crystal & symmetry & case & theory & remark & result \\
\hline
hexagonal La2O3 & P-3m1 & O-site N (N_O), net spin 0 μB at charge +7 and 1 μB at charge +6, in a metastable form at charge +7 & DD-r²SCAN & it has rearranged away from the named sites; a lower electronic state was found; one charge is never the lowest (negative U); an unsure charge correction; the host also self-traps holes; such values missed their lab check & vertical photoionization energy (hole release from charge +7) 2.06 eV \\
β-Ga2O3 & C2/m & Ga-site Sr (Sr_Ga), on the Ga site with 6 O neighbours at a mean 2.00 Å, net spin 1 μB at charge 0 and 0 μB at charge -1 & r2SCAN & the same atoms are lower as another defect; the host also self-traps holes; such energies were too low in their lab check & vertical photoionization energy (hole release from charge 0) 1.30 eV \\